MgHgPb₂As₄ (space group I4̄, tetragonal), -0.5% isotropic strain within the (001) plane by mBJ => computed band gap 0.00 eV
HfNb₃In₂ (space group P1, triclinic), -3% isotropic strain within the (001) plane by r²SCAN => computed band gap 0.00 eV
CrSiO₃ (space group Pmma, orthorhombic) by SOGGA (remark: not the ground state) => computed band gap 0.60 eV
Rb2InBiBr6 (space group Fm-3m), on the lattice of Rb2InBiI6 by HSE => computed band gap 2.47 eV